crystal; space group; case; theory; average distance from each atom to its closest neighbor [Å]; separation of the film's two opposite outermost atomic planes [Å]; shortest interatomic distance d_min [Å]
thortveitite-type erbium pyrosilicate; -; (110) surface, d_slab = 5.3 Å; PBEsol; 1.730; 4.135; 1.623
Mn₄ZnGaC₂; P6̄m2; (112̄0) surface, d_slab = 7.1 Å; PBEsol; 2.054; 5.723; 1.844
CsRbBi₂S₄; C2; (100) surface, d_slab = 7.8 Å; r²SCAN; 2.753; 5.589; 2.532
Pt₂ZnGa₂; P4/mbm; (100) surface, d_slab = 3.5 Å; r²SCAN; 2.440; 2.321; 2.375
MgMnAu₂; Fm3̄m; (110) surface, d_slab = 9.0 Å; r²SCAN; 2.762; 6.971; 2.737
MgWRh2; P4/mmm; (110) surface, 4.0 Å film; r²SCAN; 2.576; 2.240; 2.503
double perovskite Ca₂ScSbO₆; -; (010) surface, d_slab = 11.3 Å; HSE06; 2.023; 10.36; 1.887
Ca₂Ni₂Ge; C2/c; (100) surface, d_slab = 8.9 Å; r²SCAN; 2.520; 7.655; 2.301
thallium monobromide; P6₃/mmc; (101̄0) surface, d_slab = 11.6 Å; HSE06; 3.301; 10.20; 3.248
CuBSSe; Cc; (010) surface, d_slab = 3.6 Å; HSE06; 1.987; 3.033; 1.823
BaTiNiAs₂; I4̄m2; (100) surface, d_slab = 8.0 Å; r²SCAN; 2.583; 7.151; 2.312
Fe₅Ir; Cmmm; (010) surface, d_slab = 13.0 Å; r²SCAN; 2.488; 11.63; 2.476